Simulation summary

At the DFT (r2SCAN) level, CeCu2NpO2S2 (space group P4mm) shows an energy above hull of 71 meV/atom, a cohesive energy of 5.60 eV/atom, a density of 7.70 g/cm³ and a formation energy with spin-orbit coupling of -2.109 eV/atom. At the r²SCAN+rVV10 level, triclinic C<sub>20</sub>H<sub>20</sub>N<sub>10</sub>NiO<sub>2</sub>S<sub>4</sub> (space group P-1) shows an electron mass (at 13° from a) of 4.6 m_e, an electron mass (at 18° from [111]) of 10 m_e and an electron mass (at 15° from [01−1]) of 20 m_e. According to DFT (r2SCAN), rhombohedral Hg<sub>2</sub>LiIO<sub>6</sub> (space group R-3) has a distance to the next valence band of 0.00 eV. According to DFT (r2SCAN), monoclinic BiRhBa<sub>4</sub> (space group C2/c) has an energy of formation of -0.56 eV/atom. According to DFT (r2SCAN), tetragonal Pd<sub>4</sub>MnCa<sub>2</sub>Ge<sub>3</sub> (space group P-4m2) has a volume of 18.8 Å³/atom. According to DFT (r2SCAN), Ta2FeSi2 (space group C2/m) has a log moment slope with log volume of 12.1 and a hydrostatic bulk modulus of 211 GPa. According to DFT (r2SCAN), orthorhombic tricopper silicide (space group Pmmm) has a plasma frequency of 7.71 eV, a rms Fermi velocity of 9.38 ×10⁵ m/s, a resistivity times mean free path of 8.04 ×10⁻¹⁶ Ω m², a lowest plasma frequency of 6.85 eV, a highest plasma frequency of 8.16 eV and a resistivity times mean free path along best axis of 7.11 ×10⁻¹⁶ Ω m². According to r²SCAN+U, tetragonal TaGaMnO<sub>6</sub> (space group P4<sub>2</sub>nm) has a sizes of spin moments (with spin-orbit coupling, Mn) of 2.61 μB.